DFT results

| formula | symmetry | theory | CIE L* | a* | b* value | CIELAB chroma |
|---|---|---|---|---|---|---|
| Ti2PdPt9 | P4/mmm | DFT-r2SCAN | 85 | 0.00 | 0.00 | 0.00 |
| SmRhBi | Pnma | DFT-r2SCAN | 71 | 1 | -1 | 1 |
| Ti2ReHg | P4/mmm | DFT-r2SCAN | 75 | 2 | -6 | 6 |
| Zr2CP | R-3m | DFT-r2SCAN | 71 | 1 | 0.00 | 1 |